First-principles data

Task: estimate the rev-vdW-DF2 result for CH$_2$CHCHCH$_2$(ads) on Si-terminated TiSi$_2$(111), C54 phase (remark: this method missed its lab check on binding energies).
Answer: harmonic free energy of adsorption at 10 Pa (200 °C) 0.14 eV, harmonic free energy of adsorption at 10 Pa (300 °C) 0.42 eV and harmonic free energy of adsorption at 10 Pa (400 °C) 0.69 eV

Task: estimate the r²SCAN+rVV10//rev-vdW-DF2 result for 1,3-CHD/Mo(110) (chd: 1,3-cyclohexadiene) (remark: the same calculation in rev-vdW-DF2 missed its lab check on binding energies).
Answer: harmonic free energy of adsorption at 10 Pa (200 °C) -1.76 eV, harmonic free energy of adsorption at 10 Pa (300 °C) -1.48 eV and harmonic free energy of adsorption at 10 Pa (400 °C) -1.19 eV

Q: What does r²SCAN+rVV10//rev-vdW-DF2 give for Al/Sc-terminated Al$_3$Sc(111) with adsorbed CH$_3$NCCH$_2$ (remark: the same calculation in rev-vdW-DF2 missed its lab check on binding energies)?
A: The harmonic free energy of adsorption at 10 Pa (200 °C) is -1.28 eV, the harmonic free energy of adsorption at 10 Pa (300 °C) is -0.99 eV and the harmonic free energy of adsorption at 10 Pa (400 °C) is -0.70 eV.

Task: estimate the optB88-vdW//rev-vdW-DF2 result for NHNH(ads) on Ni(111) (remark: the same calculation in rev-vdW-DF2 missed its lab check on binding energies).
Answer: harmonic free energy of adsorption at 10 Pa (200 °C) -0.55 eV, harmonic free energy of adsorption at 10 Pa (300 °C) -0.29 eV and harmonic free energy of adsorption at 10 Pa (400 °C) -0.03 eV

Q: What does r²SCAN+rVV10//rev-vdW-DF2 give for HI adsorbed on Al-terminated Al3Ti(110) (remark: the same calculation in rev-vdW-DF2 missed its lab check on binding energies; some starts fell apart, so it may be short-lived)?
A: The harmonic free energy of adsorption at 10 Pa (200 °C) is 0.75 eV, the harmonic free energy of adsorption at 10 Pa (300 °C) is 0.96 eV and the harmonic free energy of adsorption at 10 Pa (400 °C) is 1.16 eV.

Q: What does rev-vdW-DF2 give for Al/Co-terminated CoAl(110) with adsorbed CH$_3$CCH (remark: this method missed its lab check on binding energies)?
A: The harmonic free energy of adsorption at 10 Pa (200 °C) is -1.60 eV, the harmonic free energy of adsorption at 10 Pa (300 °C) is -1.33 eV and the harmonic free energy of adsorption at 10 Pa (400 °C) is -1.07 eV.

Q: What does RPBE//rev-vdW-DF2 give for CH$_2$CCH$_2$(ads) on Ru(10-11) (remark: the same calculation in rev-vdW-DF2 missed its lab check on binding energies)?
A: The harmonic free energy of adsorption at 10 Pa (200 °C) is -0.42 eV, the harmonic free energy of adsorption at 10 Pa (300 °C) is -0.15 eV and the harmonic free energy of adsorption at 10 Pa (400 °C) is 0.13 eV.

Q: What does rev-vdW-DF2 give for Al(C2H5)2(hfac) adsorbed on Al-terminated θ-CuAl2(001) (hfac: hexafluoroacetylacetonate) (remark: this method missed its lab check on binding energies)?
A: The harmonic free energy of adsorption at 10 Pa (200 °C) is -0.98 eV, the harmonic free energy of adsorption at 10 Pa (300 °C) is -0.65 eV and the harmonic free energy of adsorption at 10 Pa (400 °C) is -0.32 eV.